{"compound": "non-crystalline HfO2 with 6.7 surface OH groups per square nanometer", "system": "reaction O-H* + Hf(NMe2)4 → O-Hf(NMe2)3* + HNMe2 (Hf(NMe2)4 = tetrakis(dimethylamido)hafnium) at a full inhibitor layer of butanoic acid (bound by nPrCOOH + OH* → C4H7O2* + H2O; 5.0 per nm²), less one molecule per cell,, 1.19 nm² cell, gas at 10 Pa", "method": "transition-state theory on HSE06-D3(BJ)//r2SCAN+rVV10", "remark": "not checked against measurements; a surface atom is drawn up, over an unknown barrier; an unconfirmed saddle; one patch of a glass that a learned potential made; the top may be a constrained point on the way into the layer; with estimated vibrations", "Arrhenius activation energy referenced to the adsorbed state at 250 °C [eV]": 1.36, "log10 of the rate constant from the adsorbed state in s⁻¹ at 250 °C": -3.9, "log10 of the rate constant of the reverse reaction in s⁻¹ at 250 °C": 5.7, "log10 of the fraction of impinging molecules that react at 250 °C": -15.4}
{"compound": "bare TiN(100) surface", "system": "reaction CCTBA → Co2(CO)5(C6H10)* + CO* (CCTBA = dicobalt hexacarbonyl tert-butylacetylene) at a full inhibitor layer of butanethiol (bound by BuSH → C4H9S* + ½ H2; 5.6 per nm²), 1.78 nm² cell", "method": "r2SCAN+rVV10", "remark": "not checked against measurements; from a constrained structure, not a true saddle; the reference layer relaxed to a lower form", "energy of the transition state with respect to the separated reactants [eV]": 6.00, "ΔE‡ shift of the TS level by the inhibitor (inhibited − uninhibited, best site on each) [eV]": 7.98}
{"compound": "bare Cu(111) surface", "system": "reaction [C6H6N]* + NiCp2 → C5H5* + [C6H6N]Ni(C5H5) (NiCp2 = bis(cyclopentadienyl)nickel) at a full inhibitor layer of aniline (bound by aniline → C6H6N* + ½ H2; 5.4 per nm²), 1.48 nm² cell, gas at 10 Pa", "method": "transition-state theory on r2SCAN+rVV10", "remark": "not checked against measurements; a surface atom is drawn up, over an unknown barrier; from a constrained structure, not a true saddle; with estimated vibrations", "lg(A/s⁻¹) for the forward reaction of the adsorbed reactant, T = 250 °C": 13.1, "log10 of the rate constant from the adsorbed state in s⁻¹ at 250 °C": -17.4}
{"compound": "methylated amorphous SiO2 (a model of SiOCH), with 2.8 Si-CH3 and 1.4 OH per nm², carrying the product of O-H* + Mo(cht)(CO)3 → O-Mo(CO)3(cht·H)*", "system": "H2 adsorbed, 1.45 nm² cell, gas at 10 Pa", "method": "transition-state theory on optB88-vdW//r2SCAN+rVV10", "remark": "not checked against measurements; one patch of a glass that a learned potential made; the precursor's own reaction is doubtful; the slab may have a lower form", "log10 θ_eq of the intact molecule at 250 °C, neglecting reactions": -7.6}
{"compound": "Si(100)(2×1) saturated with one OH/H pair per dimer (all OH on one side of the row)", "system": "reaction O-H* + Hf(MeCp)2Me(OMe) → O-Hf(MeCp)2(OMe)* + CH4 (Hf(MeCp)2Me(OMe) = methoxo(methyl)bis(methylcyclopentadienyl)hafnium), 1.18 nm² cell", "method": "rev-vdW-DF2//r2SCAN+rVV10", "remark": "r2SCAN+rVV10 missed its lab check on barriers", "activation barrier relative to the adsorbed state [eV]": 0.62, "energy of the transition state with respect to the separated reactants [eV]": -0.34}
{"compound": "bare Ru(0001) surface", "system": "reaction Ru(EtCp)2 → C14H17Ru* + H* (by C-H scission; Ru(EtCp)2 = bis(ethylcyclopentadienyl)ruthenium) at a full inhibitor layer of chlorotrimethylsilane (bound by SiMe3Cl → SiC3H8Cl* + ½ H2; 2.5 per nm²), less one molecule per cell,, 1.57 nm² cell, gas at 10 Pa", "method": "transition-state theory on optB88-vdW//r2SCAN+rVV10", "remark": "not checked against measurements; assumes that the H is carried off; the inhibitors move aside, over an unknown barrier; with estimated vibrations", "log₁₀ of the net reaction rate per surface site (s⁻¹) at 150 °C, side reactions ignored": 4.1, "log₁₀ of the net reaction rate per surface site (s⁻¹) at 250 °C, side reactions ignored": 3.5, "log₁₀ of the net reaction rate per surface site (s⁻¹) at 350 °C, side reactions ignored": 2.8}
{"compound": "bare Pt(111) surface", "system": "reaction [C4H7O]* + Hf(NMe2)4 → NMe2* + [C4H7O]Hf(NMe2)3* (Hf(NMe2)4 = tetrakis(dimethylamido)hafnium) at a full inhibitor layer of butanal (bound by butanal → C4H7O* + ½ H2; 5.4 per nm²), 1.67 nm² cell", "method": "rev-vdW-DF2//r2SCAN+rVV10", "remark": "not checked against measurements; a structure isn't fully relaxed; from a constrained structure, not a true saddle; the reference layer relaxed to a lower form", "energy of the transition state with respect to the separated reactants [eV]": 2.95, "activation barrier relative to the adsorbed state [eV]": 3.48}
{"compound": "hydroxylated hexagonal La2O3(0001), with 10.0 OH per nm²", "system": "reaction HfCl4 → HfCl3* + Cl* at a full inhibitor layer of aniline (bound by aniline + OH* → C6H6N* + H2O; 3.3 per nm²), 1.20 nm² cell", "method": "r2SCAN+rVV10", "remark": "not checked against measurements; a surface atom is drawn up, over an unknown barrier; other bonds change too; the slab has a lower form; the surface has many forms, and lower ones may exist", "ΔE_rxn (separated reactants → adsorbed products) [eV]": -1.12}
{"compound": "bare W(110) surface", "system": "reaction Mo(C6H6)2 → C12H11Mo* + H* (by C-H scission) at a full inhibitor layer of butanethiol (bound by BuSH → C4H9S* + ½ H2; 6.1 per nm²), less one molecule per cell,, 1.48 nm² cell, gas at 10 Pa", "method": "transition-state theory on rev-vdW-DF2//r2SCAN+rVV10", "remark": "not checked against measurements; a structure isn't fully relaxed; from a constrained structure, not a true saddle; the inhibitors move aside, over an unknown barrier; the reference layer relaxed to a lower form; the top may be a constrained point on the way into the layer; with estimated vibrations", "log10 of the fraction of impinging molecules that react at 250 °C": -17.2}
{"compound": "bare Cu(111) versus β-Si3N4(0001) with 6.0 Si-H and 6.0 NH per nm²", "system": "initial uptake of (cyclopentadienyl)tris(dimethylamido)hafnium with no inhibitor, precursor at 10 Pa", "method": "transition-state theory on r2SCAN+rVV10 (no better than guessing on published processes)", "remark": "this method missed its lab check on sticking probabilities; first steps on ideal surfaces, not a film's selectivity; this approach missed its lab check on selectivity; uptake on Cu(111) may be too high", "uptake rate ratio, Cu(111) versus H-terminated Si3N4 (log10), at 150 °C": 20.7, "uptake rate ratio, Cu(111) versus H-terminated Si3N4 (log10), at 250 °C": 18.4, "uptake rate ratio, Cu(111) versus H-terminated Si3N4 (log10), at 350 °C": 16.3}
{"compound": "θ-TaN(0001) bearing a full NH overlayer in the N sites of the following layer", "system": "reaction N-H* + SiMe3(NMe2) → N-SiMe3* + HNMe2 (SiMe3(NMe2) = (dimethylamino)trimethylsilane), 0.89 nm² cell, gas at 10 Pa", "method": "transition-state theory on rev-vdW-DF2//r2SCAN+rVV10", "remark": "this method missed its lab check on sticking probabilities; a structure isn't fully relaxed; its electronic state is in doubt", "Arrhenius activation energy referenced to the adsorbed state at 250 °C [eV]": 2.92, "log10 of the rate constant from the adsorbed state in s⁻¹ at 250 °C": -18.5, "log10 of the rate constant of the reverse reaction in s⁻¹ at 250 °C": -17.2, "log10 of the fraction of impinging molecules that react at 250 °C": -31.4}
{"compound": "native oxide of tungsten, modeled as amorphous WO3 with 4.1 OH per nm²", "system": "reaction [C4H9O3P]H* + HfCl4 → [C4H9O3P]HfCl3* + HCl at a full inhibitor layer of butylphosphonic acid (bound by BuPO3H2 + OH* → PC4H10O3* + H2O; 1.4 per nm²), 1.46 nm² cell", "method": "r2SCAN+rVV10", "remark": "not checked against measurements; one patch of a glass that a learned potential made", "reaction energy between isolated reactants and isolated products [eV]": -0.79}
{"compound": "β-Si3N4(0001) with 6.0 Si-H and 6.0 NH per nm²", "system": "reaction Si-H* + MoCl5 → Si-Cl* + MoHCl4, 1.50 nm² cell", "method": "optB88-vdW//r2SCAN+rVV10", "remark": "r2SCAN+rVV10 missed its lab check on barriers", "energy of the transition state with respect to the separated reactants [eV]": 0.30}
{"compound": "amorphous Ta2O5 with 4.7 OH per nm², carrying the product of O-H* + RuCp2 → O-Ru(C5H5)* + CpH", "system": "reaction Ru(C5H5)* + H2 → RuH(C5H5)* + H* (with that H on an atom that held the fragment), 1.27 nm² cell, gas at 10 Pa", "method": "transition-state theory on rev-vdW-DF2//r2SCAN+rVV10", "remark": "not checked against measurements; a bond of the adsorbed molecule is much longer than in the gas; one patch of a glass that a learned potential made; the adsorbed and transition states count from slightly different forms of the surface; the product can fall back, so it assumes a further step that takes 1 s; the slab has a lower form", "log₁₀ of the net reaction rate per surface site (s⁻¹) at 150 °C, side reactions ignored": -12.2, "log₁₀ of the net reaction rate per surface site (s⁻¹) at 250 °C, side reactions ignored": -11.9, "log₁₀ of the net reaction rate per surface site (s⁻¹) at 350 °C, side reactions ignored": -11.6, "log₁₀ of the net reaction rate per surface site (s⁻¹) at 450 °C, side reactions ignored": -11.5}
{"compound": "native oxide of Co metal (wurtzite CoO(0001) model, 5.7 bridging OH groups per nm²)", "system": "reaction MoO2Cl2 → MoO2Cl* + Cl* at a full inhibitor layer of butanethiol (bound by BuSH + OH* → C4H9S* + H2O; 5.7 per nm²), less one molecule per cell,, 1.40 nm² cell", "method": "rev-vdW-DF2//r2SCAN+rVV10", "remark": "not checked against measurements; from a constrained structure, not a true saddle; the top may be a constrained point on the way into the layer; this method nearly closes the oxide's gap", "energy of the transition state with respect to the separated reactants [eV]": -0.09, "ΔE‡ shift of the TS level by the inhibitor (inhibited − uninhibited, best site on each) [eV]": 1.98}
{"compound": "native oxide of molybdenum, modeled as amorphous MoO3 with 4.1 OH per nm²", "system": "reaction O-H* + Ru(tmm)(CO)3 → O-Ru(CO)3(tmm·H)* (Ru(tmm)(CO)3 = tricarbonyl(trimethylenemethane)ruthenium) at a full inhibitor layer of bis(dimethylamino)dimethylsilane (bound by SiMe2(NMe2)2 + H* → SiC4H12N* + C2H7N; 2.0 per nm²), less one molecule per cell,, 1.46 nm² cell", "method": "r2SCAN+rVV10", "remark": "an unconfirmed saddle; one patch of a glass that a learned potential made", "reacting H–C bond distance at the saddle point [Å]": 1.36, "reacting Ru–O bond distance at the saddle point [Å]": 3.78, "reacting O–H bond distance at the saddle point [Å]": 1.34, "reacting Ru–C bond distance at the saddle point [Å]": 2.41}